Computed values

formula & theory & remark & hopping rate per path in the second easiest direction at 25 °C [s⁻¹] & hopping rate per path in the second easiest direction at 100 °C [s⁻¹] & hopping rate per path in the second easiest direction at 250 °C [s⁻¹] & hopping rate per path in the second easiest direction at 400 °C [s⁻¹] \\
\hline
individual Mo atom on the (100) surface of W & transition-state theory on PBEsol with r2SCAN+rVV10's prefactor & the same calculation in r2SCAN+rVV10 missed its lab check on barriers & 9.1e-28 & 8.7e-20 & 1.1e-10 & 1.2e-05 \\
a single Au adatom on Cu(110) & transition-state theory on RPBE with r2SCAN+rVV10's prefactor & the same calculation in r2SCAN+rVV10 missed its lab check on barriers & 0.12 & 55 & 60000 & 2.9e+06 \\
individual Al atom on the (211) surface of Mo & transition-state theory on r2SCAN+rVV10 & this method missed its lab check on barriers; the slab's magnetism may be an artefact & 1.5e-19 & 3.6e-13 & 6.8e-06 & 0.074 \\
lone Mg ad-atom directly on GaN(10$\bar{1}$0), with no layer in between & transition-state theory on rev-vdW-DF2 & the same calculation in r2SCAN+rVV10 missed its lab check on barriers; the adatom is metastable, as it's lower once it enters or rearranges the surface; the prefactor is assumed, and may be tenfold off & 1.1e-05 & 0.050 & 820 & 190000 \\